First-principles data

copper gold gallium oxide (CuAuGa2O4) (P-6m2, hexagonal), (20-21) slab
functional: r2SCAN meta-GGA
remark: may be polar
surface formation energy: 1.1 J/m^2